First-principles data

| crystal | space group | method | remark | formation energy [eV/atom] | measured |
|---|---|---|---|---|---|
| Ta<sub>4</sub>Ir<sub>5</sub>Zn | P4/mmm | hybrid DFT (HSE06) | doubtful: it includes the strain energy of another functional's geometry | -0.66 | - |
| Mo3WPt8 | Immm | DFT-PBEsol | - | -0.20 | - |
| InSnI3 | C2/m | DFT (r2SCAN) | - | -0.66 | - |
| Mg<sub>2</sub>Cu<sub>3</sub>Ga | P6<sub>3</sub>/mmc | optB86b-vdW | doubtful: it includes the strain energy of another functional's geometry | -0.23 | - |
| BaCaF<sub>2</sub> | R-3m | PBEsol+D3 | doubtful: it includes the strain energy of another functional's geometry | -2.90 | - |
| SrPtIn | Pnma | MACE-MPA-0 (machine-learned potential) | - | -0.78 | - |
| TaWGe | P-62m | optB88-vdW | doubtful: it includes the strain energy of another functional's geometry | 0.00 | - |
| Li2WO4 | R-3 | DFT-PBEsol | - | -2.28 | formation enthalpy -1604 kJ/mol, or -2.375 eV/atom (trigonal) |
| MnNi3Ga | C2/c | DFT (LDA) | doubtful: it includes the strain energy of another functional's geometry | -0.26 | - |
| LiTlHgTe<sub>2</sub> | C2/m | rev-vdW-DF2 | doubtful: it includes the strain energy of another functional's geometry | -0.41 | - |
| Ga<sub>4</sub>P<sub>2</sub>SbAs | Pm | BEEF-vdW | - | -0.29 | - |
| LaBiO<sub>4</sub> | C2/c | DFT (r2SCAN) | - | -2.16 | - |